Simulation summary

At the DFT (r2SCAN) level, ordered Sn₁.₂₅Si₀.₇₅Pb (P3m1) (P = 1 GPa) shows a density of states within about 0.4 eV of the Fermi level of 0.189 states/eV per atom.
According to optB88-vdW, In₂AuTi₃ (P4/mmm) (+3% (001) biaxial strain, out-of-plane dimension fixed) has a density of states within about 0.2 eV of the Fermi level of 0.983 states/eV per atom.